Simulation summary

PET-MAD-S 1.6+D3(BJ) (machine-learned potential) run on Cl2HfN2Ti (P2_1/m) (remark: without LO-TO splitting) finished: highest phonon wavenumber at q = 0 (without LO–TO splitting) = 746 cm^-1
SevenNet-l3i5 (machine-learned potential) run on O4SiTi (Pmn2_1) (remark: without LO-TO splitting) finished: highest phonon wavenumber at q = 0 (without LO–TO splitting) = 857 cm^-1
PET-OMat-S (machine-learned potential) run on CoGe2NiSi2 (R3m) (remark: without LO-TO splitting) finished: highest phonon wavenumber at q = 0 (without LO–TO splitting) = 327 cm^-1
SevenNet-0 (machine-learned potential) run on HfN3NbZr (P3m1) (remark: without LO-TO splitting) finished: highest phonon wavenumber at q = 0 (without LO–TO splitting) = 523 cm^-1
MACE-MPA-0 (machine-learned potential) run on TaAsP (C2/m) (remark: without LO-TO splitting) finished: highest phonon wavenumber at q = 0 (without LO–TO splitting) = 370 cm^-1
PET-MAD-S 1.6 (machine-learned potential) run on CuZnS2 (P3m1) (remark: without LO-TO splitting) finished: highest phonon wavenumber at q = 0 (without LO–TO splitting) = 329 cm^-1
GGA-PBEsol run on HfN2Zr (Pmmn) (remark: without LO-TO splitting) finished: highest phonon wavenumber at q = 0 (without LO–TO splitting) = 654 cm^-1
MACE-MPA-0 (machine-learned potential) run on CoNiB2 (C2/m) (remark: without LO-TO splitting) finished: highest phonon wavenumber at q = 0 (without LO–TO splitting) = 701 cm^-1
MACE-MPA-0 (machine-learned potential) run on Ge2Si4TaW2 (Cm) (remark: without LO-TO splitting) finished: highest phonon wavenumber at q = 0 (without LO–TO splitting) = 364 cm^-1
PET-OMat-S+D3(BJ) (machine-learned potential) run on Bi2InSbTe6 (Cm) (remark: without LO-TO splitting) finished: highest phonon wavenumber at q = 0 (without LO–TO splitting) = 149 cm^-1
LDA run on GeSb2SeTe3 (R3m) (remark: without LO-TO splitting) finished: highest phonon wavenumber at q = 0 (without LO–TO splitting) = 179 cm^-1
GGA-PBEsol run on Ge2SeSnTe2 (P3m1) (remark: without LO-TO splitting) finished: highest phonon wavenumber at q = 0 (without LO–TO splitting) = 173 cm^-1